Q: What does G0W0@ωB97X-D3(BJ)//ωB97X-D3(BJ) give for gaseous Ni(iPr-amd) (name: (N,N'-diisopropylacetamidinato)nickel) (remark: not checked against measurements)?
A: The vertical ionization energy from occupied level 37 (counted from the HOMO, degenerate levels as one) is 26.3 eV and the vertical ionization energy from occupied level 38 (counted from the HOMO, degenerate levels as one) is 28.4 eV.